First-principles data

Within PBEsol, a MgCdTe2(100) slab [Pmn21] (11.4 Å slab) is found to have a CBM depth below vacuum of 3.61 eV.
Within HSE06+D3, ZrS2 [R-3m] is found to have a lattice parameter along the a axis of 3.662 angstrom, a unit-cell parameter c of 36.40 angstrom, a density of 3.661 g/cc, a nearest-neighbor distance averaged over all atoms of 2.556 angstrom and an average interlayer spacing of 6.067 angstrom. As measured, ZrS2 (hexagonal, P-3m1) has a density of 3.82 g/cm³ (298 K).
a SrCrMn2F8(100) slab [Cmmm] (7.0 Å slab) was studied in HSEsol (remark: not the ground state), where its E_vac − E_VBM equals 5.29 eV.
Within PBEsol, Al2SiSe [I-42d] is found to have a bulk modulus K of 63 GPa.
RbKCa2Sb2 [P4mm] was studied in HSEsol, where its average electron effective mass equals 0.23 m₀.
Mg3MnO4 [Cmmm] was studied in r2SCAN+rVV10, where its max. atomic spin moment ms equals 4.333 μ_B.
Within r2SCAN, a MgCuZn2Se4(100) slab [I-42m] (11.2 Å slab) is found to have a nearest-neighbor distance averaged over all atoms of 2.420 angstrom, a geometric slab thickness excluding atomic radii of 11.61 angstrom and a shortest interatomic distance of 2.358 angstrom.
BaSrBi2NiTe2O12 [R3] was studied in PBEsol+DMFT, where its calculated Eg equals 4.05 eV.
A hafnium dopant on a scandium site in Cs2ScCl5 [P4/mmm] (1/4 substitution) was studied in r2SCAN, where its calculated largest gap near EF equals 3.910 eV and its calculated ε(lowest unoccupied) − ε(highest occupied) equals 0.000 eV.
a CaZnPH(11-20) slab [R-3m] (6.0 Å slab) was studied in LDA, where its calculated Eg equals 0.92 eV.
Within HSE06, the (11-20) surface of Sc2HfIr2 [P-3m1] (8.9 Å film) (remark: doubtful: it includes the strain energy of another functional's geometry) is found to have a surface energy σ of 1.81 J m-2.
The (10-11) surface of MgCu6Zn6 [P6/mmm] (11.4 Å film) was studied in r2SCAN, where its surface energy σ equals 1.38 J m-2.
Fe2NiGa [I4/mmm] was studied in r2SCAN, where its D(E) averaged from about 0.2 eV below to about 0.2 eV above EF equals 0.844 states/eV per atom, its mean carrier speed at the Fermi energy equals 3.152 10⁵ m/s, its electron spin polarization in an energy window around EF equals -63.96 % and its max. atomic spin moment ms equals 2.622 μ_B.
Li2TiF6 [P-31m] was studied in LDA, where its E_f equals -3.45 eV/atom.
a Sr3PbTe4(110) slab [P4/mmm] (13.1 Å slab) was studied in LDA, where its CBM depth below vacuum equals 3.11 eV.
a NaCl-type NpTe(110) slab (10.8 Å slab) was studied in PET-OMat-S (machine-learned potential), where its surface energy σ equals 0.74 J m-2.